Calculated properties

Within r2SCAN, Cr3Au5 (space group Cmmm) (remark: not the ground state) is found to have an electronic density of states near the Fermi level (within about 0.2 eV) of 0.456 states/eV per atom, a spin polarisation in the vicinity of the Fermi level of 30.20 % and a largest on-site spin moment of 3.928 μ_B.
Ni2Ag2Cu3Al3 (space group Cm) (at 3 GPa) was studied in PBEsol, where its electronic density of states near the Fermi level (within about 0.2 eV) equals 0.381 states/eV per atom.
Within MS1, Ba3Sr5Mg (space group Imm2) (+0.75% biaxial strain in the (010) plane) is found to have an electronic density of states near the Fermi level (within about 0.2 eV) of 1.057 states/eV per atom.
Within rev-vdW-DF2, NbFe4Co (space group F-43m) is found to have an electronic density of states near the Fermi level (within about 0.2 eV) of 1.212 states/eV per atom, a spin polarisation in the vicinity of the Fermi level of -37.71 % and a largest on-site spin moment of 1.565 μ_B.
Within optB88-vdW, HfTiVTe6 (space group P3m1) is found to have an electronic density of states near the Fermi level (within about 0.2 eV) of 0.550 states/eV per atom, a spin polarisation in the vicinity of the Fermi level of 41.43 % and a largest on-site spin moment of 1.588 μ_B.
In3Al2Sb5 (space group C2/m) was studied in PBEsol, where its electronic density of states near the Fermi level (within about 0.2 eV) equals 0.552 states/eV per atom.
Ti2V2C3 (space group R3m) (at 6 GPa) was studied in LAK (remark: doubtful: the average over energy may be far from the value at the Fermi level itself, and can even change the other way), where its electronic density of states near the Fermi level (within about 0.2 eV) equals 0.373 states/eV per atom.
Within HSE06, rock-salt gallium(III) antimonide is found to have an electronic density of states near the Fermi level (within about 0.2 eV) of 0.508 states/eV per atom and a mean Fermi speed of 12.46 10⁵ m/s.
Within LDA+SOC, Au5In4Bi (space group P3m1) is found to have an electronic density of states near the Fermi level (within about 0.2 eV) of 0.395 states/eV per atom.
BaMgAgGa (space group R3m) was studied in r2SCAN, where its electronic density of states near the Fermi level (within about 0.2 eV) equals 0.599 states/eV per atom and its mean Fermi speed equals 3.622 10⁵ m/s.
Within AM05, Ca3ZnO (space group Pm-3m) (-2% biaxial strain in the (110) plane) is found to have an electronic density of states near the Fermi level (within about 0.2 eV) of 0.677 states/eV per atom, a strain energy of 6.312 meV per atom and a mean in-plane stress (negative in compression) of -2.463 GPa.
Within r2SCAN, Ru2Al3 (space group I4/mmm) (at 7.5 GPa) is found to have an electronic density of states near the Fermi level (within about 0.2 eV) of 0.223 states/eV per atom.
Within LAK, Hf2B3C (space group Imm2) is found to have an electronic density of states near the Fermi level (within about 0.2 eV) of 0.268 states/eV per atom.
Within r2SCAN, Zr6NiSn2 (space group P-62m) (on the lattice of Zr6NiGa2) is found to have an electronic density of states near the Fermi level (within about 0.2 eV) of 0.804 states/eV per atom.
Within LDA, Fe2Co2In (space group R-3m) is found to have an electronic density of states near the Fermi level (within about 0.2 eV) of 0.650 states/eV per atom, a spin polarisation in the vicinity of the Fermi level of -33.96 %, a G_H of 69.95 GPa, a Hill Young's modulus E_H of 188.1 GPa, a single-crystal elastic constant C11 of 348.5 GPa and a single-crystal elastic constant C12 of 147.8 GPa.
PbGe3 (space group P-4m2) (ε_biax = -1% in the (110) plane) was studied in r2SCAN, where its electronic density of states near the Fermi level (within about 0.2 eV) equals 0.074 states/eV per atom, its strain energy equals 1.754 meV per atom and its mean in-plane stress (negative in compression) equals -0.939 GPa.